According to PBEsol, the (11-20) face of BaSrAg2Zn2 (P-3m1, No. 164) (6.9 Å film) has a work function of 3.05 eV.
According to HSE06, the (110) surface of LaY4As5 (C2/m) (7.8 Å film) has a calculated smallest direct gap of 0.986 eV.